With HSE12s, we obtain for Si2S3O (C2, no. 5) a lowest optical phonon at the zone centre (negative if imaginary) of 103.7 cm⁻¹. Calculations on TiMg2GeO6 (C2/m, no. 12) with LDA+U yield a hole mass (harmonic mean over directions) of 1.002 m_e. Calculations on In3Ga2As5 (R3m) (+3% biaxial strain in the (0001) plane) with r2SCAN yield a strain normal to the (0001) plane of -1.513 %. Calculations on NiPdCaP2 (I-4m2, no. 119) with PBEsol yield a volume of 15.1 Å³ per atom. With HISS, we obtain for Au2SiS3 (Cmc21) a theoretical smallest direct gap of 2.625 eV. Calculations on MgGe3S2Se2 (R-3m, no. 166) with r2SCAN (remark: doubtful) yield a mean electron effective mass of 0.29 electron masses. With r2SCAN, we obtain for InNi4Zr (F-43m, no. 216) a theoretical band gap of 0.00 eV. Calculations on wurtzite BeTe (P63mc) (at 1 GPa) with DD-r²SCANH yield a theoretical smallest direct gap of 3.902 eV. Experimentally, BeTe (F-43m) at ambient pressure has a smallest direct gap of 4.1 eV (298 K). With PBEsol, we obtain for MnMo2Fe (F-43m, no. 216) a density of states within about 0.2 eV of the Fermi level of 0.983 states/eV per atom, a mean Fermi velocity of 2.612 10⁵ m/s, a spin polarisation near the Fermi level of 46.15 %, a shear modulus (Hill average) of 104.3 GPa, a Young's modulus (Hill average) of 273.9 GPa and an elastic constant C11 of 359.9 GPa. With r2SCAN, we obtain for CdMg3Se4 (Cm, no. 8) a volume of 26.9 Å³ per atom. Calculations on Ni5Ge (C2/m, no. 12) with BEEF-vdW yield a volume of 11.4 Å³ per atom. With HISS, we obtain for AgSrO2 (P4/mmm, no. 123) (uniaxial strain ∥ [001]: -0.8%) a lowest optical phonon at the zone centre (negative if imaginary) of 110.5 cm⁻¹. With r2SCAN, we obtain for NiLu (Pm-3m, no. 221) a density of 11.06 g/cm³, a mean distance to the nearest neighbour of 2.835 Å, a lattice constant a of 3.273 Å and a mean distance from the Lu site to its 8 nearest neighbours of 2.835 Å. With r²SCAN+D3(BJ)+SOC, we obtain for Sn4Pd (Ccce, no. 68) a density of states within about 0.2 eV of the Fermi level of 0.322 states/eV per atom. Calculations on MgCuGa (P-62m) with HSE06 yield a density of states within about 0.2 eV of the Fermi level of 0.259 states/eV per atom. Calculations on SnPb3O6 (R-3, no. 148) with r2SCAN yield a static dielectric constant of 57.9. With optB88-vdW, we obtain for tetragonal molybdenum digermanide a density of states within about 0.2 eV of the Fermi level of 0.282 states/eV per atom and a mean Fermi velocity of 3.683 10⁵ m/s. With PBEsol, we obtain for ZnAl2TiO6 (R3) an elastic constant C33 of 331.2 GPa, an elastic constant C44 of 84.49 GPa, a highest zone-centre vibration of the computed cell of 702.2 cm⁻¹, a Poisson's ratio (Hill average) of 0.299, a longitudinal speed of sound in a polycrystal of 8.593 km/s and a transverse speed of sound in a polycrystal of 4.601 km/s. Calculations on AlV5 (Cmmm, no. 65) (in the Nb5Al lattice) with HSE06 (remark: without LO-TO splitting) yield a highest zone-center phonon frequency of 294 cm⁻¹. With r²SCAN+rVV10, we obtain for MnSr2TeO6 (I4/m, no. 87) (remark: not the ground state) a largest spin moment on one atom of 4.306 μB. With PBEsol, we obtain for Zr6CN5 (P4/mmm, no. 123) an elastic constant C33 of 563.2 GPa, an elastic constant C44 of 129.0 GPa, a Poisson's ratio (Hill average) of 0.247, a longitudinal speed of sound in a polycrystal of 8.100 km/s, a transverse speed of sound in a polycrystal of 4.696 km/s and an elastic Debye temperature of 678.6 K. Calculations on lead hafnate (R-3, no. 148) with PBEsol (remark: doubtful) yield a birefringence (extraordinary less ordinary index) of -0.100. Calculations on Pd4Ag3 (I4/mmm) (on the lattice of Au4Ag3) with r2SCAN (remark: without LO-TO splitting) yield a highest zone-center phonon frequency of 156 cm⁻¹. Calculations on GaIn2P2Sb (I-4m2, no. 119) (under 0.5 GPa pressure) with PBEsol (remark: without LO-TO splitting) yield a highest zone-center phonon frequency of 312 cm⁻¹.